triclinic ordered Sn₀.₁Ge₀.₁Si₀.₈C (P1, #1) by hybrid DFT (HSE06) (remark: doubtful: it includes the strain energy of another functional's geometry) => SnSi₄C₅–GeSi₄C₅ mixing energy (Cm endmembers as reference) 4.777 meV atom⁻¹